Relaxed structures from a DFT study of W substituting for Cu at the (211) twin boundary in θ-CuAl2

They can include metastable forms and reference structures, such as a clean host or a free molecule. Learned potentials proposed many of the starting structures, and made any amorphous part.

A slab (Al96Cu47W), relaxed in r2SCAN with the first 24 atoms held:
144
Lattice="6.8402 -4.8015 0 1.689 9.603 0 0 0 39.64" pbc="T T F"
Cu 1.571 2.317 17.955
Cu 2.416 7.118 17.955
Al 5.417 0.649 18.338
Al 6.262 5.45 18.338
Al 0.703 0.057 18.611
Al 1.547 4.858 18.611
Al 2.96 -1.743 18.666
Al 3.805 3.059 18.666
Al 6.166 -2.003 18.966
Al 7.01 2.799 18.966
Cu 3.075 0.682 19.226
Cu 3.92 5.484 19.226
Cu 1.445 2.041 20.403
Cu 2.289 6.843 20.403
Al 4.431 -0.789 20.708
Al 5.276 4.013 20.708
Al 5.963 -3.666 20.989
Al 6.808 1.135 20.989
Al 1.511 -0.405 21.178
Al 2.356 4.396 21.178
Al 3.778 1.839 21.382
Al 4.623 6.64 21.382
Cu 6.763 -1.296 21.505
Cu 7.607 3.505 21.505
Cu 6.272 -1.971 6.479
Cu 7.117 2.831 6.478
Al 3.36 1.129 6.885
Al 4.204 5.93 6.884
Al 6.204 0.479 6.983
Al 7.048 5.28 6.982
Al 1.708 3.537 7.051
Al 2.553 8.338 7.051
Al 4.051 -1.523 7.247
Al 4.896 3.279 7.247
Cu 0.912 1.222 7.473
Cu 1.757 6.024 7.473
Cu 2.389 -0.255 8.721
Cu 3.234 4.546 8.72
Al 6.266 -2.08 8.969
Al 7.11 2.722 8.969
Al 4.765 0.571 9.301
Al 5.609 5.372 9.301
Al 2.396 2.205 9.425
Al 3.24 7.007 9.424
Al 0.068 0.077 9.654
Al 0.912 4.879 9.655
Cu 3.915 -1.744 9.848
Cu 4.76 3.058 9.849
Cu 5.395 -3.216 11.072
Cu 6.24 1.586 11.072
Al 2.409 -0.235 11.27
Al 3.253 4.567 11.27
Al 0.891 2.429 11.591
Al 1.735 7.23 11.59
Al 5.387 -0.744 11.685
Al 6.231 4.058 11.687
Al 3.902 1.907 11.993
Al 4.748 6.709 11.993
Cu 0.053 0.098 12.217
Cu 0.897 4.9 12.218
Cu 2.396 3.429 13.383
Cu 3.24 8.23 13.383
Al 5.398 -3.16 13.616
Al 6.242 1.642 13.616
Al 3.895 -0.513 13.929
Al 4.74 4.288 13.932
Al 1.565 1.106 13.999
Al 2.409 5.907 13.999
Al 6.888 -1.026 14.345
Al 7.732 3.776 14.345
Cu 3.902 1.957 14.553
Cu 4.747 6.759 14.552
Cu 5.386 0.51 15.749
Cu 6.231 5.312 15.749
Al 2.4 3.475 15.913
Al 3.244 8.275 15.913
Al 6.879 -3.412 16.192
Al 7.722 1.389 16.192
Al 4.513 -1.814 16.404
Al 5.358 2.988 16.404
Al 3.059 0.782 16.674
Al 3.904 5.584 16.672
Cu 6.893 -0.931 16.896
Cu 7.738 3.872 16.896
Cu 5.306 0.256 22.741
Cu 6.153 5.051 22.745
Al 1.437 2.011 22.947
Al 2.283 6.813 22.946
Al 5.291 -2.232 23.379
Al 2.98 -0.616 23.354
Al 6.138 2.565 23.382
Al 3.825 4.177 23.353
Al 7.621 -0.134 23.684
Al 8.465 4.665 23.699
Cu 3.784 1.709 23.925
Cu 4.633 6.505 23.919
Cu 2.284 3.164 25.093
Cu 3.133 7.966 25.085
Al 5.282 0.163 25.292
Al 6.135 4.963 25.292
Al 6.796 -2.497 25.608
Al 7.624 2.317 25.602
Al 3.129 5.51 25.743
Al 2.294 0.691 25.762
Al 3.815 -1.973 26.025
Al 4.621 2.846 26.042
Cu 7.624 -0.152 26.222
Cu 8.489 4.645 26.257
Cu 5.304 -3.502 27.406
Cu 6.114 1.29 27.41
Al 2.245 3.122 27.648
Al 3.184 7.903 27.612
Al 6.852 3.631 27.925
Al 4.616 5.241 27.945
Al 6.171 -1.175 28.046
Al 3.816 0.404 27.973
Al 1.612 5.802 28.361
Al 0.828 0.96 28.472
Cu 3.862 -2.057 28.599
Cu 4.557 2.757 28.581
Cu 2.354 -0.67 29.782
Cu 3.094 4.29 29.801
Al 5.379 -3.58 30.018
Al 6.116 1.284 29.991
Al 1.485 8.256 30.042
Al 0.783 3.324 30.263
Al 3.226 1.716 30.419
Al 4.181 6.465 30.369
Al 4.692 -0.885 30.742
Al 5.381 3.886 30.695
Cu 1.589 5.852 30.891
W 0.884 0.771 31.226
Cu 6.128 -2.305 32.245
Cu 6.967 2.517 32.216
Al 2.677 7.71 32.331
Al 3.145 4.838 32.498
Al 7.051 0.02 32.677
Al 7.45 4.885 32.683
Al 2.717 -0.012 32.836
Al 4.746 1.723 32.836
Al 1.797 2.56 32.857
Al 5.278 6.712 32.908
Cu 5.29 4.128 33.199
Cu 4.837 -0.705 33.349

A slab (Al96Cu47W), relaxed in r2SCAN with the first 24 atoms held:
144
Lattice="6.8402 -4.8015 0 1.689 9.603 0 0 0 39.64" pbc="T T F"
Cu 1.571 2.317 17.955
Cu 2.416 7.118 17.955
Al 5.417 0.649 18.338
Al 6.262 5.45 18.338
Al 0.703 0.057 18.611
Al 1.547 4.858 18.611
Al 2.96 -1.743 18.666
Al 3.805 3.059 18.666
Al 6.166 -2.003 18.966
Al 7.01 2.799 18.966
Cu 3.075 0.682 19.226
Cu 3.92 5.484 19.226
Cu 1.445 2.041 20.403
Cu 2.289 6.843 20.403
Al 4.431 -0.789 20.708
Al 5.276 4.013 20.708
Al 5.963 -3.666 20.989
Al 6.808 1.135 20.989
Al 1.511 -0.405 21.178
Al 2.356 4.396 21.178
Al 3.778 1.839 21.382
Al 4.623 6.64 21.382
Cu 6.763 -1.296 21.505
Cu 7.607 3.505 21.505
Cu 6.202 -1.76 6.314
Al 6.718 5.703 6.281
Al 4.106 5.796 6.717
Al 3.063 8.219 6.718
Al 3.337 1.168 6.778
Al 6.167 0.589 7.02
Al 1.636 3.604 6.991
W 0.77 1.11 7.225
Al 5.123 3.244 7.205
Al 4.04 -1.584 7.32
Cu 7.602 3.802 7.322
Cu 1.727 6.109 7.493
Cu 2.477 -0.291 8.749
Cu 3.292 4.493 8.651
Al 6.323 -2.141 8.925
Al 5.78 5.293 9.065
Al 7.078 2.505 9.168
Al 2.295 2.161 9.284
Al 4.805 0.509 9.354
Al 3.301 6.935 9.386
Al 0.128 0.002 9.59
Al 0.943 4.776 9.694
Cu 3.957 -1.808 9.876
Cu 4.709 2.995 9.861
Cu 5.406 -3.297 11.019
Cu 6.204 1.52 11.166
Al 3.271 4.544 11.247
Al 2.437 -0.284 11.28
Al 0.922 2.403 11.581
Al 6.239 4.021 11.638
Al 1.751 7.203 11.585
Al 5.421 -0.829 11.719
Al 3.881 1.876 12.014
Al 4.769 6.673 12
Cu 0.07 0.075 12.189
Cu 0.922 4.88 12.246
Cu 2.415 3.415 13.385
Cu 3.244 8.203 13.376
Al 5.408 -3.181 13.586
Al 6.253 1.637 13.652
Al 3.893 -0.525 13.924
Al 4.756 4.271 13.919
Al 1.57 1.089 13.987
Al 2.413 5.889 14.025
Al 6.891 -1.051 14.347
Al 7.744 3.772 14.335
Cu 4.755 6.745 14.549
Cu 3.901 1.948 14.572
Cu 5.383 0.496 15.746
Cu 6.241 5.304 15.736
Al 2.406 3.467 15.917
Al 3.25 8.268 15.907
Al 6.89 -3.416 16.181
Al 7.716 1.39 16.202
Al 4.514 -1.825 16.404
Al 5.361 2.98 16.407
Al 3.051 0.772 16.678
Al 3.907 5.584 16.669
Cu 6.893 -0.935 16.895
Cu 7.74 3.873 16.894
Cu 5.306 0.255 22.738
Cu 6.151 5.056 22.738
Al 1.435 2.01 22.946
Al 2.283 6.813 22.946
Al 5.287 -2.231 23.383
Al 2.982 -0.617 23.352
Al 6.133 2.569 23.384
Al 3.827 4.185 23.353
Al 7.614 -0.128 23.688
Al 8.459 4.67 23.689
Cu 3.783 1.711 23.919
Cu 4.628 6.512 23.92
Cu 2.274 3.174 25.079
Cu 3.119 7.975 25.08
Al 5.279 0.172 25.291
Al 6.124 4.973 25.29
Al 6.776 -2.48 25.612
Al 7.622 2.321 25.613
Al 2.279 0.708 25.732
Al 3.124 5.51 25.734
Al 3.783 -1.953 26.025
Al 4.628 2.849 26.024
Cu 7.619 -0.155 26.24
Cu 8.464 4.647 26.24
Cu 5.279 -3.49 27.415
Cu 6.124 1.311 27.415
Al 2.282 3.126 27.642
Al 3.127 7.928 27.642
Al 6.114 -1.159 28.04
Al 3.774 0.471 27.96
Al 6.958 3.643 28.04
Al 4.619 5.272 27.961
Al 0.789 0.982 28.366
Al 1.633 5.784 28.365
Cu 3.778 -2.001 28.564
Cu 4.622 2.801 28.563
Cu 2.295 -0.526 29.79
Cu 3.139 4.275 29.791
Al 5.291 -3.509 29.979
Al 6.135 1.292 29.98
Al 0.776 3.423 30.21
Al 1.621 8.225 30.21
Al 3.147 1.789 30.334
Al 3.99 6.591 30.333
Al 4.647 -0.865 30.665
Al 5.491 3.936 30.665
Cu 0.77 0.962 30.914
Cu 1.615 5.764 30.914
Cu 6.135 -2.363 32.165
Cu 6.979 2.439 32.165
Al 2.432 -0.305 32.39
Al 3.275 4.495 32.391
Al 6.934 -0.047 32.588
Al 7.778 4.754 32.587
Al 5.431 6.497 32.648
Al 4.586 1.696 32.65
Al 1.74 2.344 32.753
Al 2.584 7.146 32.752
Cu 4.655 -0.752 33.153
Cu 5.499 4.049 33.153
